orthorhombic Lu2Ti2O5Se2 (space group Cmmm, #65) was studied in DFT-HSE06, where its calculated minimum direct band gap equals 1.41 eV. Within DFT-r2SCAN, tetragonal Ba2LaZr3AsO8 (space group P4/nmm, #129) is found to have a calculated minimum direct band gap of 1.59 eV. trigonal BaSrSF2 (space group P3m1, #156) was studied in DFT-HSE06, where its calculated minimum direct band gap equals 4.70 eV. monoclinic Cs7Ca2H11 (space group C2/m, #12) was studied in r2SCAN+rVV10, where its calculated minimum direct band gap equals 2.64 eV. tetragonal Al2PI2Br (space group I-42d, #122) was studied in DFT-HSE06, where its calculated minimum direct band gap equals 3.20 eV. Within DFT-HSE06, monoclinic CaHfTa2O8 (space group C2/c, #15) is found to have a calculated minimum direct band gap of 5.98 eV, a ρ of 7.91 g/cc and an energy above the convex hull of competing phases of 11 meV/atom. Within DFT-HSE06, tetragonal Zn2NF (space group I-42d, #122) is found to have a calculated minimum direct band gap of 2.42 eV. tetragonal VBO4 (space group I-4, #82) was studied in DFT-PBEsol, where its calculated minimum direct band gap equals 2.99 eV. CsTaF6 (space group R-3) was studied in DFT-HSE06, where its calculated minimum direct band gap equals 8.67 eV. Within DFT-HSE06, Tl2InAlP4 (space group I-4) is found to have a calculated minimum direct band gap of 1.12 eV and a calculated Eg (with SOC) of 1.09 eV. Within DFT-HSE06, tetragonal W2Fe2GaSb (space group I-42d, #122) is found to have a calculated minimum direct band gap of 0.60 eV. Within DFT-PBEsol, BaSe3S4 (space group P3) is found to have a calculated minimum direct band gap of 1.19 eV. monoclinic Y2MgZrO6 (space group P21/c, #14) was studied in DFT-HSE06, where its calculated minimum direct band gap equals 6.46 eV, its ρ equals 5.31 g/cc and its energy above the convex hull of competing phases equals 60 meV/atom. tetragonal BaAuH (space group P4/nmm, #129) was studied in DFT-HSE06, where its calculated minimum direct band gap equals 1.23 eV and its calculated Eg (with SOC) equals 1.09 eV. V3F14 (space group I4/m) was studied in DFT-HSE06, where its calculated minimum direct band gap equals 3.60 eV. Within DFT-r2SCAN, tetragonal Ba3(O2)4 (space group I4/mmm, #139) is found to have a calculated minimum direct band gap of 0.98 eV. trigonal BSCl (space group P321, #150) was studied in DFT-HSE06, where its calculated minimum direct band gap equals 3.89 eV. orthorhombic BaCdO2 (space group Pnma, #62) was studied in DFT-HSE06, where its calculated minimum direct band gap equals 2.37 eV and its calculated Eg (with SOC) equals 2.26 eV. orthorhombic Cs4SnSe4 (space group Pnma, #62) was studied in DFT-HSE06, where its calculated minimum direct band gap equals 2.74 eV and its calculated Eg (with SOC) equals 2.66 eV. Within DFT-HSE06, rhombohedral Cs2Sn(IO3)6 (space group R-3, #148) is found to have a calculated minimum direct band gap of 4.71 eV and a calculated Eg (with SOC) of 4.57 eV. Within DFT-HSE06, cubic Sr4Al6O12Te (space group I-43m, #217) is found to have a calculated minimum direct band gap of 3.76 eV and a calculated Eg (with SOC) of 3.56 eV. monoclinic BaTi3O7 (space group C2/m, #12) was studied in DFT-HSE06, where its calculated minimum direct band gap equals 3.85 eV and its calculated Eg (with SOC) equals 3.81 eV. Within DFT-HSE06, KLiGe4Si2P6 (space group Pm) is found to have a calculated minimum direct band gap of 2.03 eV and a calculated Eg (with SOC) of 2.03 eV. Within DFT-HSE06, tetragonal MgMo2O6 (space group P42/mnm, #136) is found to have a calculated minimum direct band gap of 2.46 eV. Within DFT-HSE06, cubic CeThO4 (space group Fd-3m, #227) is found to have a calculated minimum direct band gap of 3.60 eV. Within DFT-HSE06, Zn3TeO6 (space group Ia-3) is found to have a calculated minimum direct band gap of 2.95 eV. Within DFT-HSE06, orthorhombic CsScF4 (space group Ama2, #40) is found to have a calculated minimum direct band gap of 8.93 eV. Within PBE0, cubic LiAlC (space group F-43m, #216) is found to have a calculated minimum direct band gap of 5.13 eV, a ρ of 2.63 g/cc and an energy above the convex hull of competing phases of 26 meV/atom. When Hg0.25Cd0.75Te (alloy, F-43m) is measured, the optical gap is 1.03 eV (film, electrodeposited, annealed at 300 C, optical absorption) and the optical gap is 1.15 eV (film, electrodeposited as x = 0.72, annealed at 300 C with Hg loss, optical absorption). tetragonal ordered Hg0.25Cd0.75Te (space group I-42m, #121) was studied in DFT-HSE06, where its calculated minimum direct band gap equals 1.14 eV and its calculated Eg (with SOC) equals 0.84 eV. Within DFT-HSE06, rhombohedral ordered Sr0.5Ca0.5Se (space group R-3m, #166) is found to have a calculated minimum direct band gap of 3.82 eV and a calculated Eg (with SOC) of 2.85 eV. Within DFT-HSE06, Gd3Mg2Si3O11N (space group F222) is found to have a calculated minimum direct band gap of 2.42 eV and a calculated Eg (with SOC) of 2.26 eV. cubic Sr6ZrO8 (space group Fm-3m, #225) was studied in PBE0, where its calculated minimum direct band gap equals 6.05 eV, its ρ equals 4.76 g/cc and its energy above the convex hull of competing phases equals 8 meV/atom.